Simulation summary

Compound	System	Functional	Remark	ZPE correction to the reaction energy, with separated products as the final state [eV]
otherwise Cl-passivated Si(001)-2×1 surface with rebonded SB steps	reaction CH3* + H* → CH4(g) (recombinative desorption) at two neighbouring rebonded atoms at a step's foot (Si-CH3 and Si-H), 4.73 nm² cell	r²SCAN+rVV10	a state with two lone dangling bonds may have a lower, spin-polarized form	-0.01